DFT results

| compound | symmetry | case | method | calculated bandgap energy [eV] | experiment |
|---|---|---|---|---|---|
| orthorhombic MgTiO₃ (magnesium metatitanate) | Pnma, No. 62 | in the MgSiO₃ lattice | r2SCAN0+SOC | 5.35 | unstrained MgTiO3 (R-3): band gap = 3.7 eV (298 K) |